Computed values

compound; space group; case; functional; remark; highest optical phonon frequency at Γ [cm⁻¹]
TiWAlC; P-3m1, No. 164; -; PET-OMat-S (machine-learned potential); without LO-TO splitting; 652
TiTaWCo; F-43m, No. 216; -; EAM (force field); without LO-TO splitting; 247
ordered Mg₀.₆Hg₀.₄S₀.₂Te₀.₈; R3m, No. 160; -; PET-OMat-S (machine-learned potential); without LO-TO splitting; 271
AgInGeS4; I-4; -; MACE-MPA-0+D3(BJ) (machine-learned potential); without LO-TO splitting; 375
Zn₇Se₆Te; R3m, No. 160; -; Stillinger-Weber (force field); without LO-TO splitting; 332
C₁₀H₆N₂O₄; P-1, No. 2; at 4.5 GPa; r²SCAN+D3(BJ); without LO-TO splitting; 3316
La₄VP₂Se; P2/m, No. 10; -; MACE-MPA-0 (machine-learned potential); "not the ground state; without LO-TO splitting"; 232
NaGeBi; P6₃mc, No. 186; -; PET-OMat-S (machine-learned potential); without LO-TO splitting; 192
ZrPd₂NiGe₂; P-4m2, No. 115; -; SevenNet-l3i5 (machine-learned potential); without LO-TO splitting; 235
Mo₃Co₂Ni; P-6m2, No. 187; -; PBEsol; without LO-TO splitting; 248
Fe3N2; R-3c; -; SevenNet-0 (machine-learned potential); without LO-TO splitting; 364
NaBSe2; I-42d; -; PET-OMat-S (machine-learned potential); without LO-TO splitting; 581
ordered TiVSi₀.₅Ge₀.₅; I4mm, No. 107; -; PET-OMat-S (machine-learned potential); without LO-TO splitting; 374
MgPbSSe; R3m; +2.4% uniaxial strain along [0001], other dimensions held; PBEsol; without LO-TO splitting; 225
ordered Mg₀.₇₅Hg₀.₂₅Se; Pmm2, No. 25; -; SevenNet-l3i5 (machine-learned potential); without LO-TO splitting; 289
Ti₅W; Amm2, No. 38; -; PET-OMat-S (machine-learned potential); without LO-TO splitting; 240